Calculated properties

Crystal, Symmetry, System, Method, Remark, Result
Mo3Si, Pm-3n, "Cr migration by the vacancy mechanism, on Mo's site, paired with a vacancy of Mo, rich limits set by the pure elements or spontaneous vacancies, ignoring other compounds", PBEsol on r2SCAN geometries, the same calculation in r2SCAN missed its lab check; diffusion in real samples may be far faster, activation energy for diffusion including vacancy formation in the molybdenum-rich limit 5.02 eV; activation energy for diffusion including vacancy formation in the silicon-rich limit 4.53 eV
oxidation of the Si-Si bond in the silicon cluster model Si(SiH3)F2-SiH3 by H2O2 in aqueous solution, -, "multistep oxidation, 1 extra explicit water, 1 M etchant", ωB97M-V/SMD//B3LYP-D4, this method missed its lab check, gas-phase electronic component of the free-energy barrier at 25 °C 121.9 kJ/mol; contribution of implicit solvation to the free energy of activation at 25 °C -80.0 kJ/mol; zero-point energy contribution to the Gibbs free energy of activation at 25 °C 7.0 kJ/mol; thermal enthalpy term ΔH‡_therm of the Gibbs energy of activation at 25 °C -1.3 kJ/mol; entropic contribution (−TΔS‡) to the Gibbs free energy of activation at 25 °C 51.2 kJ/mol